Computed values

crystal; symmetry; functional; calculated band-gap energy [eV]
trigonal Au2Co2Mo; P-3m1, trigonal; LAK; 0.00